Calculated properties

When oxygen vacancy (V_O) in amorphous indium gallium zinc oxide with In:Ga:Zn = 3:1:2 (mean over sites, Fermi level at the conduction band minimum, against ½O2) is calculated with HSE06 (relaxed in HSE06) (remark: a learned potential made the glass; not checked against measurements; some of its traps are shallow in r2SCAN, and may ionise in a larger cell), the charged-state formation energy (q = 0) is 3.27 eV.